Sn–O bond cleavage in Sn(OH)3-OSn(OH)3 (a cluster model of SnO2) by H3PO4 in aqueous solution, microsolvated by 6 extra waters, 1 mol/L etchant, metal binds the entering ligand first by PBE0-D3(BJ)/SMD//B3LYP-D4 (remark: this method missed its lab check; the metal has fewer neighbors than in many solids, so may react far more easily than its film; the metal may hold too few waters; ωB97M-V's barriers on metals are below measured ones; forms with a further bridge, which can be much lower, were left out) → largest free energy barrier at 25 °C measured from the reactants or any preceding minimum 66.0 kJ/mol, log10 of the Eyring rate constant per bond (s⁻¹) at 25 °C and 1 M etchant 1.2
the aqueous cleavage of the Si-N bond of Si(NH2)2(OH)-N(SiH3)2 (a cluster model of silicon nitride) by HF2⁻ with NH4⁺, 3 further explicit waters, etchant at 1 mol/L, its parts already together, associative path by PBE0-D3(BJ)/SMD//B3LYP-D4 (remark: this method missed its lab check; probably overstates the barrier, as another protonated group would leave first; another path, with a much lower barrier, may be taken instead; ωB97M-V's Si-N barriers are far below those from measured etch rates) → largest free energy barrier at 25 °C measured from the reactants or any preceding minimum 73.6 kJ/mol, log10 of the reaction rate per bond in 1/s from the Eyring equation at 25 °C with the preassociated etchant complex at 1 M -0.1